{"formula": "CoLi2F4", "sg": "Cmmm, No. 65", "xc": "PBE", "volume [Å^3/atom]": 11.1}
{"formula": "LiMgNi2B2", "sg": "P6222", "case": "no spin", "xc": "r2SCAN", "volume [Å^3/atom]": 10.1}
{"formula": "RuBaH8", "sg": "I-4m2, No. 119", "xc": "derived from r2SCAN and from the RPA on formation and cohesion (on PBE's orbitals)", "random-phase approximation (RPA) correction to the energy of formation [eV per atom]": 0.11}
{"formula": "PdKRbAs2", "sg": "Cmcm, No. 63", "xc": "HSEsol", "volume [Å^3/atom]": 28.4}
{"formula": "NiKSe", "sg": "P6_3/mmc, No. 194", "xc": "PBEsol", "mass density [g cm⁻³]": 4.31, "DOS(EF) [per eV per atom]": 0.79}
{"formula": "Fe2CoNiSe8", "sg": "P2_1/c, No. 14", "xc": "r2SCAN+rVV10", "minimum plasma frequency over all directions [eV]": 0.36, "ωp (maximum over directions) [eV]": 1.09, "root mean square Fermi velocity [10⁵ m/s]": 1.63, "bulk resistivity times mean free path, ρ0λ [10⁻¹⁶ Ω m²]": 146.4, "ρλ along the best axis [10⁻¹⁶ Ω m²]": 80.3, "(ρλ)_max (worst axis) [10⁻¹⁶ Ω m²]": 963.3}
{"formula": "SnPtDy", "sg": "P-62m, No. 189", "xc": "r2SCAN", "B0 [GPa]": 122}
{"formula": "Lu2CsF7", "sg": "Cmmm, No. 65", "xc": "HSE06", "heat of formation [eV per atom]": -4.01}